First-principles data

[r2SCAN] CuO₄PtZn in Imma, No. 74: averaged Cu self-IFC = 219 N/m, averaged Zn self-IFC = 145 N/m, averaged Pt self-IFC = 703 N/m, averaged O self-IFC = 237 N/m
[r2SCAN+rVV10] DyKS₂ in R-3m, No. 166: averaged K self-IFC = 43 N/m, averaged Dy self-IFC = 140 N/m, averaged S self-IFC = 101 N/m
[r2SCAN] La4Ge3S12 in R3c: averaged La self-IFC = 105 N/m, averaged Ge self-IFC = 261 N/m, averaged S self-IFC = 123 N/m
[r2SCAN] Li2PO2N in Cmc21: averaged Li self-IFC = 77 N/m, averaged P self-IFC = 911 N/m, averaged O self-IFC = 325 N/m, averaged N self-IFC = 463 N/m
[r2SCAN+rVV10] AsCa₃Cl₃ in Pm-3m, No. 221: averaged Ca self-IFC = 82 N/m, averaged As self-IFC = 128 N/m, averaged Cl self-IFC = 44 N/m
[r2SCAN+rVV10] rock-salt thallium bromide in Fm-3m, No. 225: averaged Tl self-IFC = 25 N/m, averaged Br self-IFC = 25 N/m
[r2SCAN] B₆BaF₂O₂₄Si₃Y₆ in P3m1, No. 156: averaged Ba self-IFC = 95 N/m, averaged Y self-IFC = 242 N/m, averaged Si self-IFC = 731 N/m, averaged B self-IFC = 489 N/m, averaged O self-IFC = 335 N/m, averaged F self-IFC = 83 N/m
[r2SCAN] AsBiCa₄O in I4mm, No. 107: averaged Ca self-IFC = 85 N/m, averaged Bi self-IFC = 78 N/m, averaged As self-IFC = 75 N/m, averaged O self-IFC = 119 N/m
[r2SCAN] HfO₄Sn in I4₁md, No. 109: averaged Hf self-IFC = 345 N/m, averaged Sn self-IFC = 400 N/m, averaged O self-IFC = 221 N/m
[r2SCAN+rVV10] Al(OH)₂Cl·2H₂O in C2/c, No. 15: averaged Al self-IFC = 373 N/m, averaged O self-IFC = 540 N/m, averaged H self-IFC = 269 N/m, averaged Cl self-IFC = 42 N/m
[r2SCAN+rVV10] CuSr in P6₃/mmc, No. 194: averaged Sr self-IFC = 48 N/m, averaged Cu self-IFC = 66 N/m
[r2SCAN] B₆LiSi in Cmce, No. 64: averaged Li self-IFC = 53 N/m, averaged Si self-IFC = 330 N/m, averaged B self-IFC = 328 N/m
[r2SCAN] Ge₆La₃N₁₁ in P4bm, No. 100: averaged La self-IFC = 160 N/m, averaged Ge self-IFC = 458 N/m, averaged N self-IFC = 285 N/m
[r2SCAN] BeCu₂Se₄Si in I-42m, No. 121: averaged Cu self-IFC = 76 N/m, averaged Be self-IFC = 95 N/m, averaged Si self-IFC = 215 N/m, averaged Se self-IFC = 156 N/m
[r2SCAN+rVV10] FeC₆H₂O₄N₂·2H₂O in P-1, No. 2: averaged Fe self-IFC = 181 N/m, averaged C self-IFC = 810 N/m, averaged O self-IFC = 460 N/m, averaged N self-IFC = 600 N/m, averaged H self-IFC = 241 N/m
[r2SCAN] BaFS in C2/m, No. 12: averaged Ba self-IFC = 95 N/m, averaged S self-IFC = 111 N/m, averaged F self-IFC = 58 N/m
[r2SCAN+U] Fe₃O₈Si₂ in P2₁/c, No. 14: averaged Fe self-IFC = 222 N/m, averaged Si self-IFC = 700 N/m, averaged O self-IFC = 290 N/m
[r2SCAN+rVV10] 2H-tantalum diselenide in P6₃/mmc, No. 194: averaged Ta self-IFC = 236 N/m, averaged Se self-IFC = 160 N/m
[r2SCAN] Ba₃NaO₆Pa in R-3c, No. 167: averaged Na self-IFC = 48 N/m, averaged Ba self-IFC = 99 N/m, averaged Pa self-IFC = 483 N/m, averaged O self-IFC = 107 N/m
[r2SCAN+rVV10] H₁₀Mn₃N₄O₂S₈Sb₄ in P-1, No. 2: averaged Mn self-IFC = 111 N/m, averaged Sb self-IFC = 148 N/m, averaged O self-IFC = 344 N/m, averaged N self-IFC = 746 N/m, averaged H self-IFC = 263 N/m, averaged S self-IFC = 104 N/m
[r2SCAN] As₂Cu₉S₁₂Sb in I-42m, No. 121: averaged Cu self-IFC = 67 N/m, averaged Sb self-IFC = 212 N/m, averaged As self-IFC = 198 N/m, averaged S self-IFC = 133 N/m
[r2SCAN] Ba₃In₂O₁₁Zn₅ in F-43m, No. 216: averaged Ba self-IFC = 91 N/m, averaged Zn self-IFC = 192 N/m, averaged In self-IFC = 256 N/m, averaged O self-IFC = 165 N/m
[r2SCAN+U] CaNi₂O₄ in P2/c, No. 13: averaged Ca self-IFC = 132 N/m, averaged Ni self-IFC = 398 N/m, averaged O self-IFC = 205 N/m
[r2SCAN+rVV10] LiSCN in Pnma: averaged Li self-IFC = 33 N/m, averaged C self-IFC = 750 N/m, averaged N self-IFC = 580 N/m, averaged S self-IFC = 234 N/m
[r2SCAN] yttrium oxytelluride in Fddd, No. 70: averaged Y self-IFC = 180 N/m, averaged O self-IFC = 148 N/m, averaged Te self-IFC = 89 N/m
[r2SCAN] barium pyroborate in P-1, No. 2: averaged Ba self-IFC = 103 N/m, averaged B self-IFC = 609 N/m, averaged O self-IFC = 313 N/m
[r2SCAN+rVV10] Sn₂O(C₄O₄)·H₂O in C2/m, No. 12: averaged Sn self-IFC = 151 N/m, averaged H self-IFC = 229 N/m, averaged C self-IFC = 776 N/m, averaged O self-IFC = 370 N/m
[r2SCAN+U] Ba2ZrMoO6 in I4/mmm: averaged Ba self-IFC = 99 N/m, averaged Zr self-IFC = 347 N/m, averaged Mo self-IFC = 419 N/m, averaged O self-IFC = 165 N/m
[r2SCAN] palladium silicide in Pnma, No. 62: averaged Pd self-IFC = 143 N/m, averaged Si self-IFC = 155 N/m
[r2SCAN+rVV10] As₂K₄Zn in R-3m, No. 166: averaged K self-IFC = 26 N/m, averaged Zn self-IFC = 122 N/m, averaged As self-IFC = 87 N/m
[r2SCAN+rVV10] Ge₂SSe in P2₁/m, No. 11: averaged Ge self-IFC = 96 N/m, averaged Se self-IFC = 108 N/m, averaged S self-IFC = 104 N/m
[r2SCAN+rVV10] CaIn₄S₈Sn in R3m, No. 160: averaged Ca self-IFC = 109 N/m, averaged In self-IFC = 106 N/m, averaged Sn self-IFC = 96 N/m, averaged S self-IFC = 97 N/m